Calculated properties

compound; case; functional; remark; result
a-InGaZnO4 model prepared by cooling at 270 K/ps; "O atom (bonded to 4 In; to 3 In without the defect; 3.70 Å from the defect) at an O vacancy holding one H (charge -1; as H on metal; the missing O was bonded to 1 In, 1 Ga and 2 Zn; nearest metals Zn at 1.8 Å, In at 2.0 Å, Ga at 2.2 Å, Zn at 2.3 Å and In at 3.4 Å)"; HSE06 on r2SCAN geometries; "such values missed their lab check; a learned potential made the glass; it may ionize in a larger cell; metals trap two of the electrons, and in HSE06 such forms are almost never as stable as charge +1; includes a lasting rearrangement of the glass"; oxygen-17 quadrupolar coupling C_Q 4.39 MHz
amorphous In-Ga-Zn-O (In:Ga:Zn = 2:1:1); "O atom (bonded to 2 In, 1 Ga and 1 Zn; 3.57 Å from the defect) at an O vacancy holding two H (charge 0; as two H on metals; the missing O was bonded to 1 In, 1 Ga and 2 Zn; nearest metals In at 1.9 Å, Ga at 2.0 Å, Zn at 2.1 Å, Zn at 2.2 Å and Zn at 3.6 Å)"; HSE06 on r2SCAN geometries; "such values missed their lab check; a learned potential made the glass; the sign means little, as η is near 1"; oxygen-17 quadrupolar coupling C_Q 0.43 MHz
amorphous In-Ga oxide (In:Ga = 1:1); "O atom (bonded to 1 In and 2 Ga; to 2 In and 2 Ga without the defect; 2.45 Å from the defect) at an O vacancy holding two H (charge +2; as one H on metal and a hydroxyl; the missing O was bonded to 1 In and 2 Ga; nearest metals In at 2.0 Å, Ga at 2.2 Å, Ga at 2.2 Å, Ga at 3.2 Å and In at 3.3 Å)"; LAK on r2SCAN geometries; "such values missed their lab check; a learned potential made the glass; the structure isn't a minimum in HSE06"; oxygen-17 quadrupolar coupling C_Q 3.57 MHz
amorphous In-Ga-Zn-O (In:Ga:Zn = 2:1:2); O atom (bonded to 2 In, 1 Ga and 1 Zn at 1.87 to 2.37 Å), sample 4, generated by quenching, no defect introduced; LAK on r2SCAN geometries; "such values missed their lab check; a learned potential made the glass"; oxygen-17 quadrupolar coupling C_Q -2.51 MHz
amorphous In-Ga-Zn-O (In:Ga:Zn = 2:2:1); O atom (bonded to 1 In and 2 Ga at 1.84 to 2.17 Å), sample 7, generated by quenching, no defect introduced; r²SCAN; "such values missed their lab check; a learned potential made the glass"; "oxygen-17 quadrupolar coupling C_Q 5.34 MHz; η (EFG) 0.03"
amorphous ternary oxide containing indium and gallium in a mole ratio of 3 to 1; "O atom (bonded to 2 In and 1 Ga; to 3 In and 1 Ga without the defect; 3.45 Å from the defect) at an O vacancy (charge 0; the missing O was bonded to 3 In and 1 Ga; nearest metals In at 1.9 Å, In at 2.2 Å, In at 2.5 Å, Ga at 3.1 Å and Ga at 3.5 Å)"; HSE06 on r2SCAN geometries; "such values missed their lab check; a learned potential made the glass; it may ionize in a larger cell; includes a lasting rearrangement of the glass"; oxygen-17 quadrupolar coupling C_Q 4.66 MHz
amorphous In-Ga-Zn oxide (In:Ga:Zn = 1:2:1); "O atom (neighbours Ga at 1.87 Å (which has 5 O), Zn at 1.97 Å (3 O), Zn at 2.04 Å (4 O), In at 2.40 Å (6 O); 2.4 Å from the defect) at an O vacancy (charge 0; the missing O was bonded to 1 Ga and 3 Zn; nearest metals Zn at 1.5 Å, Zn at 1.6 Å, Zn at 1.6 Å, Ga at 2.7 Å and In at 3.5 Å)"; LAK on r2SCAN geometries; "such values missed their lab check; a learned potential made the glass"; "oxygen-17 quadrupolar coupling C_Q 2.81 MHz; η (EFG) 0.28"
amorphous In-Ga-Zn-O (In:Ga:Zn = 1:1:2); "O atom (bonded to 1 In, 1 Ga and 1 Zn; 3.19 Å from the defect) at an O vacancy (charge +2; the missing O was bonded to 1 In and 2 Ga; nearest metals In at 2.2 Å, Ga at 3.0 Å, Ga at 3.0 Å, Zn at 3.1 Å and Ga at 3.4 Å)"; r²SCAN; "such values missed their lab check; a learned potential made the glass"; "oxygen-17 quadrupolar coupling C_Q 5.88 MHz; η (EFG) 0.02"
amorphous In-Ga-Zn-O (In:Ga:Zn = 3:2:1); "O atom (bonded to 3 In and 1 Ga; 3.97 Å from the defect) at interstitial H (charge +1; as a hydroxyl; nearest metals Zn at 2.4 Å, Ga at 2.5 Å, In at 2.6 Å, In at 2.9 Å and Ga at 3.0 Å)"; HSE06 on r2SCAN geometries; "such values missed their lab check; a learned potential made the glass"; oxygen-17 quadrupolar coupling C_Q -1.68 MHz
amorphous In-Ga-Zn-O (In:Ga:Zn = 10:1:1); "O atom (bonded to 3 In; 3.59 Å from the defect) at an O vacancy (charge 0; the missing O was bonded to 3 In; nearest metals In at 1.7 Å, In at 2.1 Å, In at 2.1 Å, In at 3.1 Å and In at 3.6 Å)"; r²SCAN; "such values missed their lab check; a learned potential made the glass"; "oxygen-17 quadrupolar coupling C_Q 3.81 MHz; η (EFG) 0.36"
amorphous In-Ga-Zn-O (In:Ga:Zn = 2:1:3); O atom (bonded to 2 Ga and 1 Zn at 1.82 to 2.02 Å), sample 1, generated by quenching, no defect introduced; HSE06 on r2SCAN geometries; "such values missed their lab check; a learned potential made the glass"; oxygen-17 quadrupolar coupling C_Q 4.96 MHz
amorphous In-Ga-Zn-O (In:Ga:Zn = 4:1:1); "O atom (bonded to 2 In and 1 Ga; 2.72 Å from the defect) at interstitial H (charge -1; as a hydroxyl; nearest metals In at 2.4 Å, In at 2.4 Å, In at 2.5 Å, In at 2.9 Å and Ga at 3.0 Å)"; HSE06 on r2SCAN geometries; "such values missed their lab check; a learned potential made the glass; metals trap two of the electrons, and in HSE06 such forms are almost never as stable as charge +1; includes a lasting rearrangement of the glass"; oxygen-17 quadrupolar coupling C_Q 5.48 MHz
amorphous ternary oxide containing indium and gallium in a mole ratio of 2 to 1; "O atom (bonded to 1 In and 2 Ga; 3.04 Å from the defect) at an O vacancy holding one H (charge +1; as H on metal; the missing O was bonded to 2 In and 1 Ga; nearest metals In at 1.9 Å, In at 2.1 Å, Ga at 2.6 Å, Ga at 3.1 Å and Ga at 3.3 Å)"; r²SCAN; "such values missed their lab check; a learned potential made the glass"; "oxygen-17 quadrupolar coupling C_Q 5.28 MHz; η (EFG) 0.27"
amorphous In-Ga-Zn-O (In:Ga:Zn = 1:4:1); "O atom (bonded to 2 Ga and 1 Zn; 3.70 Å from the defect) at interstitial H (charge +1; as a hydroxyl; nearest metals Ga at 2.5 Å, Zn at 2.5 Å, In at 3.0 Å, Ga at 3.4 Å and In at 3.4 Å)"; LAK on r2SCAN geometries; "such values missed their lab check; a learned potential made the glass"; oxygen-17 quadrupolar coupling C_Q 4.46 MHz
amorphous ternary oxide containing indium and gallium in a mole ratio of 1 to 2; "O atom (bonded to 2 In and 1 Ga; to 2 In and 2 Ga without the defect; 3.83 Å from the defect) at an O vacancy holding one H (charge +1; as H on metal; the missing O was bonded to 2 In and 1 Ga; nearest metals Ga at 1.9 Å, In at 2.2 Å, In at 2.4 Å, Ga at 3.0 Å and Ga at 3.4 Å)"; LAK on r2SCAN geometries; "such values missed their lab check; a learned potential made the glass"; oxygen-17 quadrupolar coupling C_Q 3.87 MHz
amorphous In-Ga-Zn-O (In:Ga:Zn = 3:1:2); "O atom (bonded to 1 Ga and 2 Zn; 2.82 Å from the defect) at an O vacancy holding two H (charge 0; as two H on metals; the missing O was bonded to 2 In, 1 Ga and 1 Zn; nearest metals In at 2.1 Å, In at 2.1 Å, Ga at 2.3 Å, Zn at 2.8 Å and Ga at 3.3 Å)"; HSE06 on r2SCAN geometries; "such values missed their lab check; a learned potential made the glass; includes a lasting rearrangement of the glass"; oxygen-17 quadrupolar coupling C_Q -3.30 MHz
amorphous In-Ga-Zn-O (In:Ga:Zn = 1:3:6); "O atom (bonded to 1 Ga and 2 Zn; 2.80 Å from the defect) at an O vacancy holding two H (charge 0; as two H on metals; the missing O was bonded to 1 Ga and 3 Zn; nearest metals Ga at 1.9 Å, Zn at 2.0 Å, Zn at 2.0 Å, Zn at 2.3 Å and Ga at 3.4 Å)"; HSE06 on r2SCAN geometries; "such values missed their lab check; a learned potential made the glass; the sign means little, as η is near 1"; oxygen-17 quadrupolar coupling C_Q 4.37 MHz
amorphous ternary oxide containing indium and zinc in a mole ratio of 5 to 1; O atom (bonded to 5 In at 2.18 to 2.41 Å), sample 1, generated by quenching, no defect introduced; LAK on r2SCAN geometries; "such values missed their lab check; a learned potential made the glass"; oxygen-17 quadrupolar coupling C_Q 2.26 MHz
amorphous ternary oxide containing indium and zinc in a mole ratio of 1 to 2; "O atom (bonded to 3 In and 1 Zn; 3.10 Å from the defect) at an O vacancy (charge 0; the missing O was bonded to 4 In; nearest metals In at 1.7 Å, In at 1.8 Å, In at 2.5 Å, Zn at 2.9 Å and In at 2.9 Å)"; LAK on r2SCAN geometries; "such values missed their lab check; a learned potential made the glass; includes a lasting rearrangement of the glass"; oxygen-17 quadrupolar coupling C_Q -1.91 MHz
amorphous-phase Ga2O3; "O atom (neighbours Ga at 1.86 Å (which has 4 O), Ga at 1.88 Å (5 O), Ga at 2.00 Å (6 O); H at 2.19 Å; 2.19 Å from the defect) at an O vacancy holding two H (charge 0; as two H on metals; the missing O was bonded to 4 Ga; nearest metals Ga at 1.8 Å, Ga at 2.1 Å, Ga at 2.2 Å, Ga at 2.3 Å and Ga at 3.2 Å)"; LAK on r2SCAN geometries; "such values missed their lab check; a learned potential made the glass"; "oxygen-17 quadrupolar coupling C_Q 4.88 MHz; η (EFG) 0.41"
amorphous ternary oxide containing indium and gallium in a mole ratio of 1 to 5; "O atom (bonded to 1 In and 2 Ga; 3.47 Å from the defect) at interstitial H (charge -1; as H on metal; nearest metals Ga at 1.7 Å, Ga at 1.8 Å, Ga at 2.3 Å, Ga at 2.8 Å and In at 3.3 Å)"; LAK on r2SCAN geometries; "such values missed their lab check; a learned potential made the glass; usually not the lowest form at this charge; the sign means little, as η is near 1"; oxygen-17 quadrupolar coupling C_Q -4.23 MHz
amorphous In-Ga-Zn-O (In:Ga:Zn = 4:2:3); "O atom (bonded to 3 In; 2.86 Å from the defect) at an O vacancy holding one H (charge +1; as H on metal; the missing O was bonded to 3 In; nearest metals In at 2.1 Å, In at 2.2 Å, In at 2.4 Å, In at 3.1 Å and In at 3.2 Å)"; r²SCAN; "such values missed their lab check; a learned potential made the glass"; "oxygen-17 quadrupolar coupling C_Q 5.59 MHz; η (EFG) 0.12"
amorphous-phase In2O3; "O atom (bonded to 4 In; 3.13 Å from the defect) at interstitial H (charge -1; as a hydroxyl; nearest metals In at 2.6 Å, In at 2.6 Å, In at 2.8 Å, In at 2.9 Å and In at 3.0 Å)"; LAK on r2SCAN geometries; "such values missed their lab check; a learned potential made the glass; it may ionize in a larger cell; metals trap two of the electrons, and in HSE06 such forms are almost never as stable as charge +1; includes a lasting rearrangement of the glass"; oxygen-17 quadrupolar coupling C_Q -2.17 MHz
amorphous In-Ga-Zn oxide (In:Ga:Zn = 5:1:6); "O atom (bonded to 2 In and 2 Zn; 2.95 Å from the defect) at an O vacancy (charge 0; the missing O was bonded to 2 In, 1 Ga and 1 Zn; nearest metals Ga at 1.6 Å, In at 1.8 Å, Zn at 2.3 Å, In at 2.7 Å and In at 3.5 Å)"; LAK on r2SCAN geometries; "such values missed their lab check; a learned potential made the glass"; oxygen-17 quadrupolar coupling C_Q 2.61 MHz